First-principles data

formula  symmetry  case  functional  DOS within ~0.4 eV of EF [states/eV per atom]
tetragonal Nb3W4Mo  P4/mmm  V_{Nb}^0 center (site 2 of 2), 32-atom simulation cell  PBEsol  0.635